Computed values

Task: estimate the DFT-PBEsol result for Co4Al3Ge in #123 (-3% biaxial strain in the (001) plane, other dimensions held).
Answer: mean density of states in a window of roughly ±0.2 eV centred on E_F 0.482 states/eV per atom, spin polarization ratio near the Fermi energy 12.47 %, largest on-site spin moment 0.492 Bohr magnetons, ΔE vs. the undeformed cell 29.53 meV atom⁻¹ and average in-plane stress (tensile positive) -15.01 GPa

Q: What does DFT (LDA) give for Zr2O in #164?
A: The mean density of states in a window of roughly ±0.2 eV centred on E_F is 0.333 states/eV per atom and the average band velocity magnitude at E_F is 4.647 10⁵ m/s.

Task: estimate the mBEEF result for Au5Sn in #5.
Answer: mean density of states in a window of roughly ±0.2 eV centred on E_F 0.263 states/eV per atom

Q: What does DFT (LDA) give for La2CoSn in #160 (+1.6% biaxial strain in the (11-20) plane, other dimensions held)?
A: The mean density of states in a window of roughly ±0.2 eV centred on E_F is 0.945 states/eV per atom, the average band velocity magnitude at E_F is 2.314 10⁵ m/s, the ΔE vs. the undeformed cell is 3.669 meV atom⁻¹ and the average in-plane stress (tensile positive) is 1.328 GPa.

Task: estimate the WC result for NbZrCN in #160.
Answer: mean density of states in a window of roughly ±0.2 eV centred on E_F 0.343 states/eV per atom and average band velocity magnitude at E_F 6.477 10⁵ m/s

Task: estimate the mBEEF result for La2Ge2Se in R-3m (at 6 GPa).
Answer: mean density of states in a window of roughly ±0.2 eV centred on E_F 0.335 states/eV per atom

Q: What does AM05 give for Zr2AlN3 in #71?
A: The mean density of states in a window of roughly ±0.2 eV centred on E_F is 0.252 states/eV per atom.

Task: estimate the DFT (r2SCAN) result for Ru7Al in #42.
Answer: mean density of states in a window of roughly ±0.2 eV centred on E_F 0.908 states/eV per atom

Task: estimate the DFT (r2SCAN) result for Pd4Au in #71 (+0.5% biaxial strain in the (010) plane).
Answer: mean density of states in a window of roughly ±0.2 eV centred on E_F 1.722 states/eV per atom, ΔE vs. the undeformed cell 0.210 meV atom⁻¹ and average in-plane stress (tensile positive) 0.346 GPa

Task: estimate the r2SCAN+rVV10 result for YZr2B6 in #191.
Answer: mean density of states in a window of roughly ±0.2 eV centred on E_F 0.166 states/eV per atom

Task: estimate the DFT (r2SCAN) result for Ti3Cu2Zn in P4/mmm.
Answer: mean density of states in a window of roughly ±0.2 eV centred on E_F 0.624 states/eV per atom, spin polarization ratio near the Fermi energy -7.67 % and largest on-site spin moment 0.711 Bohr magnetons

Q: What does DFT (LDA) give for MgZr2Si in P4/mmm (on the lattice of MgZr2Ga)?
A: The mean density of states in a window of roughly ±0.2 eV centred on E_F is 0.864 states/eV per atom and the average band velocity magnitude at E_F is 3.663 10⁵ m/s.